Simulation summary

r2SCAN on r2SCAN+rVV10 geometries predicts that a surface Ru atom (bonded to 2 H and 9 Ru; level with the adsorbate-free surface's top heavy atom; one of 3 alike) beside reacted Ta(NMe2)5 (turned into C10H31N5Ta (with H from the slab, with no bond to the surface)) on H_fcc/Ru(0001) at θ_H = 1 (θ = 0.99 nm⁻²) (remark: other products may be lower) has a Bader charge of Ru (ground state) of 0.10 e and a Bader charge of Ru (with the core hole, counting its charge) of -0.20 e.